Calculated properties

formula & space group & functional & result \\
\hline
tetragonal ZnNi$_2$Sc$_3$ & P4/mmm & MACE-MPA-0 (machine-learned potential) & bulk modulus B 89 GPa \\
trigonal La$_4$Sb$_2$S$_3$ & P-3m1 & DFT (LDA) & directionally averaged hole effective mass (harmonic mean) 0.451 m_e \\